rev-vdW-DF2 predicts that CH3 adsorbed on Ir(211) precovered with 1.8 CH2CHCH2 per nm² (1.09 nm² cell) has a shortest bond from adsorbate C to surface Ir of 2.10 Å, a shortest bond from adsorbate H to surface Ir of 1.90 Å and a longest C-H bond length within the adsorbate of 1.18 Å.